Calculated properties

Q: What does r2SCAN+rVV10 give for the reaction PH2C(CH3)3(g) → PHC(CH3)3* + H* (dissociative adsorption; PHC(CH3)3 goes to the Ga atom and H to the As atom) at a threefold atom at the trench's edge and the dimer atom that it bears (bare Ga and bare As) on clean GaAs(001)-β2(2×4) (2.55 nm² cell)?
A: The zero-point vibrational contribution to the activation energy out of the adsorbed precursor state is -0.12 eV, the ZPE correction to the transition state energy, referenced to the separated reactants is -0.09 eV, the ΔE_ZPE of adsorption, prior to reaction is 0.03 eV and the zero-point vibrational energy (ZPVE) correction to the reaction energy of the product relative to the separated reactants is -0.02 eV.

Q: What does rev-vdW-DF2 give for CH₂C(CH₂)CO on Ru(0001)?
A: The shortest interfacial C–Ru bond, adsorbate C to surface Ru is 2.04 angstrom, the shortest interfacial O–Ru bond, adsorbate O to surface Ru is 2.10 angstrom, the length of the longest C-H bond within the adsorbed species is 1.10 angstrom, the maximum C–C bond distance in the adsorbate is 1.48 angstrom and the C-O bond length of the adsorbed species is 1.30 angstrom.

Task: estimate the transition-state theory on r2SCAN+rVV10 result for the reaction [C4H10O3P]H* + MoO2Cl2 → [C4H10O3P]MoOCl2(OH)* at a full inhibitor layer of butylphosphonic acid (bound by BuPO3H2 + OH* → PC4H10O3* + H2O; 4.5 per nm²), less one molecule per cell, on hydroxylated m-ZrO₂(1̄11) slab carrying 4.5 bridging OH per nm² (surface cell area 1.33 nm², p = 10 Pa) (remark: not checked against measurements; a chelated product may be lower; an unconfirmed saddle; the product can fall back, so it assumes a further step that takes 1 s; the reference layer relaxed to a lower form; with estimated vibrations).
Answer: log10 of the net rate per site in s⁻¹ at 250 °C, ignoring competing reactions -13.5, log10 of the net rate per site in s⁻¹ at 400 °C, ignoring competing reactions -13.8 and log10 of the net rate per site in s⁻¹ at 550 °C, ignoring competing reactions -13.9

Q: What does r2SCAN-D4/SMD//B3LYP-D4 give for aqueous-phase Si–N bond cleavage by H2O, aided by F⁻, in the SiN_x model cluster Si(NH₂)₂F-NHSiH₃ (3 additional explicit water molecules, 1 M etchant, associative mechanism) (remark: this method missed its lab check)?
A: The ΔG(separated reactants → adduct IM3) at 25 °C is 24.3 kJ/mol, the ΔG‡ of TS4 (Si–N bond scission) measured from the separated reactants at 25 °C is 29.4 kJ/mol and the ΔGPC relative to isolated reactants (T = 25 °C) is -45.9 kJ/mol.

Q: What does HSE06 on r2SCAN geometries give for an O atom (neighbours Ga at 1.82 Å (which has 4 O), Ga at 1.88 Å (3 O), Zn at 2.18 Å (5 O); 2.97 Å from the defect) at an O vacancy holding one H (charge 0; as H on metal; the missing O was bonded to 3 Ga; nearest metals Ga at 1.5 Å, Ga at 1.8 Å, Ga at 2.1 Å, Ga at 3.2 Å and Ga at 3.7 Å) in amorphous Ga-Zn oxide (Ga:Zn = 5:1) (remark: not checked against measurements; a learned potential made the glass; this form is never the stable one in HSE06)?
A: The ¹⁷O isotropic hfcc is -59.8 MHz, the principal ¹⁷O hyperfine coupling constant of smallest magnitude is -49.4 MHz, the intermediate-magnitude principal component of the oxygen-17 hyperfine interaction is -49.6 MHz and the principal ¹⁷O HFCC (largest in magnitude) is -80.5 MHz.

Q: What does PBE0-D3(BJ)//ωB97X-D3(BJ) give for the gas-phase dissociative ionization e⁻ + Ta(vinyl)Cl4 → Ta(vinyl)Cl3⁺ + Cl + 2 e⁻ (remark: not checked against measurements)?
A: The thermochemical threshold at 0 K is 10.52 eV.

Task: estimate the r2SCAN + a Boltzmann size-effect model result for Co₂Si₂Zr (space group I4/mmm, No. 139) (J ∥ [100] on (001), single crystal, Fuchs-Sondheimer-type diffuse surfaces with p = 0) (remark: not checked against measurements; its bulk resistivity comes from a calculation that missed its lab check).
Answer: ρ_film (5 nm, 295 K) 35.6 micro-ohm cm, ρ_film (10 nm, 295 K) 27.4 micro-ohm cm and ρ_film (20 nm, 295 K) 22.4 micro-ohm cm

Q: What does HSE06 hybrid DFT give for the Cu_{Hf} defect in monoclinic HfO₂ (charge -1, spin 1, about C1 symmetry, nucleus: O with 3 Hf at 2.11 to 2.21 Å and 1 Cu at 2.31 Å, 2.31 Å from the atom with the most spin) (remark: the ground state is unsure)?
A: The ¹⁷O principal hyperfine coupling constant (smallest in magnitude) is -6.24 MHz, the ¹⁷O HFC principal value Aii (second largest in magnitude) is -6.35 MHz, the ¹⁷O HFC principal value Aii (greatest in magnitude) is -22.4 MHz and the core spin-polarisation contribution to A_iso(¹⁷O) is 4.17 MHz.